Simulation summary

Q: What does HSE06 hybrid DFT give for the (110) surface of monoclinic VNbO4 in C2/m (O-terminated, with O and V beneath, from the bulk band edges)?
A: The ionization potential is 6.2 eV.

Q: What does r2SCAN+rVV10 give for C2H5IN6PbS in P21/c?
A: The vertical distance between the top and bottom atoms of a layer is 8.58 Å, the interlayer spacing in the crystal is 9.75 Å and the d_min (interlayer, atom to atom) is 2.41 Å.

Q: What does r2SCAN with HSE06 band edges give for gallium-site praseodymium (Pr_Ga) in tetragonal Ga2GeSe in I-42d (remark: 4f levels left out)?
A: The (2+/+) defect level above the top of the valence band is 0.23 eV, the (2+/+) defect level below the bottom of the conduction band is 0.96 eV, the (+/0) defect level above the top of the valence band is 0.34 eV and the (+/0) defect level below the bottom of the conduction band is 0.86 eV.

Task: estimate the r2SCAN meta-GGA result for the (010) surface of monoclinic Be2ZnSe3 in Cc (ZnBeSe-terminated, with Se beneath).
Answer: energy separation of unfilled surface states below the conduction-band bottom 0.22 eV and half the trace of the surface stress tensor (tensile positive) 0.2 N/m